DFT-r2SCAN gives cubic WMoPtAl (space group F4̄3m, #216) (at the lattice parameters of WMoNiAl) a lowest zone-centre optic mode frequency (negative when imaginary) of 159.0 cm^-1.